Computed values

r2SCAN+rVV10 shifted to the HSE06 gap run on BaCuCmTe3 (Cmcm, No. 63) finished: calculated energy difference ΔE (absorption onset minus band gap) = 0.46 eV, direct optical absorption onset E_onset at 10 μm⁻¹ = 2.58 eV, direct absorption coefficient at 589 nm = 2.4 per μm, theoretical maximum power conversion efficiency of a 0.5 μm thick solar cell from direct absorption = 19.2 %
r2SCAN shifted to the HSE06 gap run on Li5NpN4 (Immm) finished: calculated energy difference ΔE (absorption onset minus band gap) = 0.33 eV, direct optical absorption onset E_onset at 10 μm⁻¹ = 2.31 eV, direct absorption coefficient at 589 nm = 0.58 per μm, theoretical maximum power conversion efficiency of a 0.5 μm thick solar cell from direct absorption = 17.7 %
r2SCAN+rVV10 shifted to the HSE06 gap run on RbAu3S2 (P-3m1, No. 164) finished: calculated energy difference ΔE (absorption onset minus band gap) = 0.38 eV, direct optical absorption onset E_onset at 10 μm⁻¹ = 2.91 eV, direct absorption coefficient at 589 nm = 0.00 per μm, theoretical maximum power conversion efficiency of a 0.5 μm thick solar cell from direct absorption = 6.9 %
r2SCAN shifted to the HSE06 gap run on K3BaPu2O9 (Cm, No. 8) finished: calculated energy difference ΔE (absorption onset minus band gap) = 0.20 eV, direct optical absorption onset E_onset at 10 μm⁻¹ = 3.93 eV, direct absorption coefficient at 589 nm = 0.00 per μm, theoretical maximum power conversion efficiency of a 0.5 μm thick solar cell from direct absorption = 8.1 %